formula; space group; system; expt.; functional; remark; conduction-band effective mass [m₀]
GaAl2N3; P3m1; -2% biaxial strain in the (0001) plane; -; GGA-PBE; -; 0.29
SC16 AlAs; -; -; AlAs (zincblende, F-43m): electron mass = 0.35 m_e (300 K); LDA; doubtful: the gap is so narrow that the bands may be inverted; 0.03
SiO2; I-4m2; -; SiO2 (amorphous): electron mass = 0.5 m_e (film, tunnelling effective mass, thermally grown thin oxide, Fowler-Nordheim tunnelling); WC; -; 0.91
HfZrO4; Pmmn; -1.6% biaxial strain in the (001) plane; -; GGA-PBE; -; 1.05
monoclinic La1 O8 Sc1 Ta2; No. 5; on the lattice of LaYTa2O8; -; GGA-PBE; -; 1.47
orthorhombic ordered W0.75Mo0.25S2; No. 44; +0.8% biaxial strain in the (010) plane; -; PBE+D3(BJ); doubtful; 0.58
Bi1 Sb1 Te3; -; atomically thin sheet, -1.5% biaxial strain in its plane; -; GGA-PBEsol; -; 0.09
CaSn2CdO4; Pm; -; -; LDA; doubtful; 0.52
Rb2LiVS4; Fddd; on the lattice of Cs2LiVS4; -; GGA-PBE; -; 1.99
ZrHfTi2O8; P-1; -; -; GGA-PBE; -; 1.04
In2Ga2SSe3; P3m1; +2% biaxial strain in the (0001) plane, other dimensions held; -; r2SCAN+D3(BJ); -; 0.15
rhombohedral B4 N1 P3; No. 160; -; -; BLYP; doubtful; 0.36
Mo1 S2; -; atomically thin sheet, +1.5% uniaxial strain along a shortest lattice vector; -; GFN1-xTB (tight binding); -; 0.52
tetragonal K1 La1 O6 Sn2; No. 123; -; -; GGA-PBEsol; -; 0.21
monoclinic B5 Ga1 N3 Sb3; No. 5; -; -; r2SCAN+rVV10; -; 0.54
monoclinic ordered Ge1.5Si1.5N4; No. 6; -1.5% biaxial strain in the (100) plane; -; mBJ; -; 0.41